Computed values

At the r2SCAN level, Sc3IrZn2 (Cmmm, orthorhombic) shows a bulk modulus K of 105 GPa.
At the r2SCAN level, Sc3Se4 (Cmmm, orthorhombic) shows a bulk modulus K of 66 GPa.
According to r²SCAN+rVV10, 2H-YCuO2 has a bulk modulus K of 131 GPa.
At the r²SCAN+rVV10 level, MgAlCrS4 (Pnma, orthorhombic) shows a bulk modulus K of 74 GPa.
According to r²SCAN+U, NaCaMnO4 (Cmcm, orthorhombic) has a bulk modulus K of 80 GPa.
According to r2SCAN, lithium aluminum disulfide (I-42d, tetragonal) has a bulk modulus K of 49 GPa.
According to r2SCAN, Sr4Ta25O40 (P2/m, monoclinic) has a bulk modulus K of 200 GPa.
At the PBEsol level, TaNi5Zn2 (I4/mmm, tetragonal) shows a bulk modulus K of 203 GPa.
At the PBEsol level, ZrMnSi2 (Immm, orthorhombic) shows a bulk modulus K of 177 GPa.
According to r2SCAN, ScPt2In2 (P-3m1, trigonal) has a bulk modulus K of 127 GPa.
At the r²SCAN+rVV10 level, CaZn2P2 (P-3m1, trigonal) shows a bulk modulus K of 77 GPa.
According to r2SCAN, Sr2AuSb (Fm-3m) has a bulk modulus K of 41 GPa.
At the r²SCAN+rVV10 level, La2Al2Ge3 (C2/m, monoclinic) shows a bulk modulus K of 73 GPa.
According to r2SCAN, tristrontium aluminate (I4/mmm, tetragonal) has a bulk modulus K of 134 GPa.
At the r2SCAN level, Li3BiO4 (Pnma) shows a bulk modulus K of 57 GPa.
At the r2SCAN level, CaZnSeS (P3m1) shows a bulk modulus K of 48 GPa.